Simulation summary

At the PET-OMAD-S (machine-learned potential) level, In3TlCs4I8 in P-3m1, #164 shows an enthalpy of formation of -1.1 eV atom⁻¹.
At the DFT (PBE) level, ordered W0.5Mo0.5Al5 in P312, #149 shows a K0 of 124 GPa.
At the DFT-LDA level, the neutral point defect V_In in AlInS3 in R-3, #148 (30-atom cell, from the pure elements) (remark: doubtful: it includes the strain energy of another functional's geometry) shows a defect formation energy of 5.2 eV.
At the r²SCAN+D3(BJ) level, a neutral Sb interstitial in Sb4SeTe5 in P-1 (30-atom cell) shows a computed gap between the highest occupied and lowest unoccupied levels of 0.000 eV.
According to MACE-MPA-0 (machine-learned potential), NbZrHf2Pb4O12 in I4/mmm, #139 (remark: doubtful: the cell and its end members may not have kept one structure) has a ΔE_mix vs. P4/mmm Pb2HfNbO6 and P4/mmm Pb2HfZrO6 of -18.60 meV per atom.
At the AM05 level, InScYN3 in I4mm, #107 (remark: doubtful) shows an electron band mass of 0.29 m_0.
According to DFT-LDA, Al2In4B2Sb3As5 in Amm2, #38 has a ΔE_mix vs. Pmm2 In2AlBSb4 and Pmm2 In2AlBAs4 of 1.507 meV per atom.
According to DFT (PBE), ordered Sr3Al0.5Ga0.5N3 in P-6, #174 has a G_Hill of 35.75 GPa, a VRH-averaged elastic modulus E of 89.11 GPa, a frequency of the highest optical mode at Γ in the computed cell of 659.2 cm-1, a ΔE_mix vs. P63/m Sr3GaN3 and P63/m Sr3AlN3 of 0.241 meV per atom, a VRH Poisson's ratio of 0.246 and a vL (polycrystal) of 4.972 km s⁻¹.
According to r2SCAN meta-GGA, Zn2SrN2 (11-20) in P-3m1, #164 (3.6 Å film) has a nearest-neighbor distance averaged over all atoms of 2.048 Å, a vertical distance between the film's topmost and bottommost nuclei of 2.057 Å and a shortest interatomic distance of 1.920 Å.
At the DFT (PBE) level, ordered Ga0.2Al0.8As0.6Sb0.4 in R3m, #160 (remark: without LO-TO splitting) shows a highest-frequency Γ mode without LO–TO splitting of 359 cm-1.
According to DFT (PBEsol), the neutral point defect Cd_Sn (site 2 of 2) in ordered Mg0.5Cd0.5SnO3 in R3, #146 (40-atom cell) has an avg. 1NN radial relaxation around the defect (+ outward, − inward) of 0.111 Å and a maximum host-atom displacement of 0.132 Å.
At the DFT (PBE) level, the point defect B_C (site 1 of 7) in 21R-SiC (14.3% B) shows an a of 3.103 Å, a lattice constant c of 54.39 Å, an average distance from the dopant site to its 4 nearest neighbors of 2.016 Å and a relative change in volume per atom of 2.875 %.
At the PW91 level, the point defect As_Ge in ordered Ge0.25Si0.75 in P3m1, #156 (under -1.5% of biaxial strain in the (0001) plane, 1 in 9) (remark: doubtful: it includes the strain energy of another functional's geometry) shows a substitution energy of 0.5 eV.
At the DFT (PBE) level, ordered Ta0.5Nb0.5N in Pmc21, #26 shows a D(E) averaged from about 0.4 eV below to about 0.4 eV above EF of 0.352 states/eV per atom, a G_Hill of 64.69 GPa, a VRH-averaged elastic modulus E of 176.1 GPa and a VRH Poisson's ratio of 0.361.
At the r2SCAN meta-GGA level, a (010) slab of WHfO4 (about 10 Å thick ({110} on the underlying tetragonal axes), with Se for the outermost O) shows a vacuum work function of 4.1 eV.
According to DFT (PBEsol), the neutral point defect Ge_Si (site 1 of 5) in ordered W0.75Mo0.25Ge0.25Si1.75 in Pmm2, #25 (24-atom cell) has a D(E) averaged from about 0.4 eV below to about 0.4 eV above EF of 0.152 states/eV per atom.
At the r2SCAN meta-GGA level, SnCdSb2 (11-20) in R3m, #160 (6.9 Å film) shows a vacuum work function of 4.9 eV.
According to DFT (PBE), the (001) face of VO2(B) (12.3 Å film) has a D(E) averaged from about 0.2 eV below to about 0.2 eV above EF of 0.450 states/eV per atom, a spin polarisation in the vicinity of the Fermi level of 98.89 % and a maximum site-projected spin moment of 0.998 Bohr magnetons.
At the rev-vdW-DF2 level, a 2D sheet of 3R-MoS2 (2 layers) shows a cleavage energy of 0.4 J/m2.
According to DFT-LDA, the (100) surface of PtNiSi2 in Pmn21 (5.3 Å film) has a D(E) averaged from about 0.2 eV below to about 0.2 eV above EF of 0.450 states/eV per atom.
At the DFT (PBE) level, a (100) film of Ta2Ga3 (about 10 Å thick ({310} on the underlying cubic axes)) shows a computed energy gap of 0.0 eV.
According to SevenNet-l3i5 (machine-learned potential), Pt2ThSi2 (100) in P4/nmm, #129 (4.3 Å film) has a specific surface energy of 1.3 J/m2.
At the revPBE level, a 2D sheet of Ge3AsP2 (remark: doubtful) shows a CBM depth below vacuum of 3.8 eV.
At the PBEsol+D3 level, Sn3N4 in P31c, #159 (remark: doubtful: it includes the strain energy of another functional's geometry) shows an enthalpy of formation of 0.1 eV atom⁻¹.